TiO2 (rutile phase, 16-f.u. supercell, 1 O replaced with S), stress-free, space group Fmm2, the ideal rutile cell's axes a ≤ b, single domain at 0 K and fixed strain | r2SCAN+rVV10 with PBEsol's Born charges and ε∞ (remark: this method missed its lab check; the rutile cell can't hold a distortion that may lower it; the cell is polar, so this may be a frozen ferroelectric's response; undoped rutile TiO2 comes out much too soft) | directionally averaged static relative permittivity εr 265 | static relative permittivity along the a axis 218 | static permittivity εb 218 | static permittivity εc 361